Compound & Space group & Case & Functional & Remark & net spin magnetization summed over all N sites [electrons] & net spin magnetization summed over all O sites [electrons] & net spin magnetization summed over all Si sites [electrons] \\
\hline
beta-Si3N4 & - & O_i-O_i complex, spin-1/2 center with charge -1 and roughly C1 symmetry & DD-PBE0 on HSE06 geometries & - & 0.88 & 0.08 & 0.04 \\
orthorhombic Si2N2O & Cmc21 & V_Si defect, spin-1/2 center with charge +1 and roughly C1 symmetry & HSE & the state is in doubt & 0.20 & 0.81 & -0.01 \\